DFT results

With r2SCAN meta-GGA, we obtain for tetragonal Sr2MgAg3Zn4 in P-4m2 a B0 of 52 GPa. Calculations on tetragonal La4ScMg in P4/mmm with r2SCAN meta-GGA yield a B0 of 28 GPa.